Calculated properties

amorphous InGaZnO4, H atom (neighbours In at 1.78 Å (which has 4 O), In at 1.97 Å (4 O); nearest O at 2.46 and 2.54 Å) at an O vacancy holding one H (charge -1; as H on metal; the missing O was bonded to 2 In and 1 Zn; nearest metals In at 2.0 Å, In at 2.1 Å, Zn at 2.4 Å, Ga at 2.8 Å and Ga at 2.9 Å) by LAK on r2SCAN geometries (remark: such values missed their lab check, which had only other elements; a learned potential made the glass; metals trap two of the electrons, and in HSE06 such forms are almost never as stable as charge +1) -> C_Q(²H) 0.075 MHz, EFG asymmetry parameter η 0.14
amorphous mixed oxide of indium, gallium and zinc in the atomic proportions 1:3:2, H atom (neighbours Zn at 1.76 Å (which has 3 O), In at 1.83 Å (5 O); nearest O at 2.40 and 2.57 Å) at interstitial H (charge -1; as H on metal; nearest metals Zn at 1.8 Å, In at 1.8 Å, Ga at 2.6 Å, Zn at 2.9 Å and Zn at 3.0 Å) by HSE06 on r2SCAN geometries (remark: such values missed their lab check, which had only other elements; a learned potential made the glass; usually not the lowest form at this charge) -> C_Q(²H) 0.058 MHz, EFG asymmetry parameter η 0.25
amorphous mixed oxide of indium, gallium and zinc in the atomic proportions 1:2:1, H atom (neighbours Ga at 1.60 Å (which has 3 O), In at 1.91 Å (4 O); nearest O at 2.46 and 2.57 Å) at an O vacancy holding two H (charge 0; as two H on metals; the missing O was bonded to 1 In, 2 Ga and 1 Zn; nearest metals Ga at 1.8 Å, Ga at 2.1 Å, In at 2.1 Å, Zn at 2.6 Å and Zn at 3.6 Å) by r2SCAN meta-GGA (remark: such values missed their lab check, which had only other elements; a learned potential made the glass) -> C_Q(²H) 0.075 MHz, EFG asymmetry parameter η 0.34
amorphous mixed oxide of indium, gallium and zinc in the atomic proportions 4:1:1, H atom (of a hydroxyl; nearest O at 0.999 and 1.66 Å; its O has In at 2.07 Å (which has 5 O), In at 2.16 Å (6 O)) at interstitial H (charge +1; as a hydroxyl; nearest metals In at 2.7 Å, In at 2.8 Å, In at 2.9 Å, In at 3.0 Å and In at 3.1 Å) by HSE06 on r2SCAN geometries (remark: such values missed their lab check, which had only other elements; a learned potential made the glass; includes a lasting rearrangement of the glass) -> C_Q(²H) 0.197 MHz, EFG asymmetry parameter η 0.05
amorphous mixed oxide of indium, gallium and zinc in the atomic proportions 2:1:1, H atom (of a hydroxyl; nearest O at 0.969 and 2.43 Å; its O has In at 2.13 Å (which has 5 O), In at 2.27 Å (6 O)) at interstitial H (charge -1; as a hydroxyl; nearest metals In at 2.6 Å, In at 2.7 Å, Zn at 2.8 Å, Ga at 2.8 Å and Zn at 3.2 Å) by HSE06 on r2SCAN geometries (remark: such values missed their lab check, which had only other elements; a learned potential made the glass; it may ionize in a larger cell; metals trap two of the electrons, and in HSE06 such forms are almost never as stable as charge +1) -> C_Q(²H) 0.296 MHz, EFG asymmetry parameter η 0.07
amorphous mixed oxide of indium, gallium and zinc in the atomic proportions 1:1:2, H atom (of a hydroxyl; nearest O at 1.002 and 1.56 Å; its O has Zn at 1.89 Å (which has 4 O), Zn at 1.94 Å (4 O), In at 2.29 Å (6 O)) at interstitial H (charge -1; as a hydroxyl; nearest metals Zn at 2.6 Å, Zn at 2.6 Å, Ga at 2.6 Å, Ga at 2.6 Å and In at 2.9 Å) by r2SCAN meta-GGA (remark: such values missed their lab check, which had only other elements; a learned potential made the glass; metals trap two of the electrons, and in HSE06 such forms are almost never as stable as charge +1; includes a lasting rearrangement of the glass) -> C_Q(²H) 0.182 MHz, EFG asymmetry parameter η 0.05
a-InZnO (In:Zn = 1:2), H atom (of a hydroxyl; nearest O at 0.966 and 2.45 Å; its O has Zn at 2.07 Å (which has 4 O), In at 2.16 Å (5 O), In at 2.20 Å (6 O)) at interstitial H (charge +1; as a hydroxyl; nearest metals Zn at 2.5 Å, Zn at 2.6 Å, In at 2.6 Å, In at 2.6 Å and Zn at 2.8 Å) by r2SCAN meta-GGA (remark: such values missed their lab check, which had only other elements; a learned potential made the glass) -> C_Q(²H) 0.301 MHz, EFG asymmetry parameter η 0.01
amorphous In-Zn oxide (In:Zn = 1:3), H atom (neighbours Zn at 1.58 Å (which has 3 O), In at 1.99 Å (5 O), Zn at 2.23 Å (3 O); nearest O at 2.77 and 2.83 Å; H at 2.15 Å) at an O vacancy holding two H (charge 0; as two H on metals; the missing O was bonded to 1 In and 3 Zn; nearest metals Zn at 1.9 Å, Zn at 2.1 Å, Zn at 2.2 Å, In at 2.3 Å and Zn at 3.0 Å) by HSE06 on r2SCAN geometries (remark: such values missed their lab check, which had only other elements; a learned potential made the glass) -> C_Q(²H) 0.069 MHz, EFG asymmetry parameter η 0.44
amorphous mixed oxide of indium, gallium and zinc in the atomic proportions 5:1:6, H atom (of a hydroxyl; nearest O at 0.971 and 2.41 Å; its O has Zn at 2.03 Å (which has 4 O), In at 2.25 Å (6 O), In at 2.33 Å (6 O)) at interstitial H (charge +1; as a hydroxyl; nearest metals Zn at 2.4 Å, Zn at 2.6 Å, In at 2.7 Å, In at 2.9 Å and Zn at 3.0 Å) by LAK on r2SCAN geometries (remark: such values missed their lab check, which had only other elements; a learned potential made the glass) -> C_Q(²H) 0.288 MHz, EFG asymmetry parameter η 0.03
amorphous mixed oxide of indium, gallium and zinc in the atomic proportions 3:1:2, H atom (of a hydroxyl; nearest O at 0.999 and 1.64 Å; its O has In at 2.21 Å (which has 6 O), In at 2.21 Å (5 O), In at 2.21 Å (6 O)) at interstitial H (charge +1; as a hydroxyl; nearest metals Ga at 2.4 Å, In at 2.6 Å, In at 2.6 Å, Zn at 2.7 Å and In at 2.8 Å) by HSE06 on r2SCAN geometries (remark: such values missed their lab check, which had only other elements; a learned potential made the glass) -> C_Q(²H) 0.193 MHz, EFG asymmetry parameter η 0.06
amorphous In-Ga-Zn oxide (In:Ga:Zn = 1:3:6), H atom (neighbours Ga at 1.78 Å (which has 3 O), Zn at 1.88 Å (3 O), Zn at 1.95 Å (3 O); nearest O at 2.68 and 2.73 Å) at an O vacancy holding one H (charge -1; as H on metal; the missing O was bonded to 1 Ga and 3 Zn; nearest metals Ga at 1.8 Å, Zn at 1.9 Å, Zn at 2.2 Å, Zn at 2.6 Å and Zn at 3.3 Å) by LAK on r2SCAN geometries (remark: such values missed their lab check, which had only other elements; a learned potential made the glass; metals trap two of the electrons, and in HSE06 such forms are almost never as stable as charge +1; the sign means little, as η is near 1) -> C_Q(²H) -0.029 MHz, EFG asymmetry parameter η 0.92
amorphous Ga2O3 (a-Ga2O3), H atom (of a hydroxyl; nearest O at 1.012 and 2.56 Å; its O has Ga at 1.88 Å (which has 5 O), Ga at 1.92 Å (5 O)) at interstitial H (charge -1; as a hydroxyl; nearest metals Ga at 2.0 Å, Ga at 2.5 Å, Ga at 2.5 Å, Ga at 3.1 Å and Ga at 3.7 Å) by HSE06 on r2SCAN geometries (remark: such values missed their lab check, which had only other elements; a learned potential made the glass; metals trap two of the electrons, and in HSE06 such forms are almost never as stable as charge +1) -> C_Q(²H) 0.189 MHz, EFG asymmetry parameter η 0.08